DFT results

crystal	case	method	remark	principal ²⁷Al hyperfine value (smallest in size) [MHz]	principal ²⁷Al hyperfine value (middle in size) [MHz]	principal ²⁷Al hyperfine value (largest in size) [MHz]
2H-AlN	(Vac(N)–Sc(Al)) defect complex, charge -2, spin 1/2, about C1 symmetry, nucleus: Al with 4 N at 1.86 to 1.90 Å, 5.27 Å from the atom with the most spin	hybrid DFT (HSE06)	the isotropic part lacks core polarization	26.2	26.4	31.9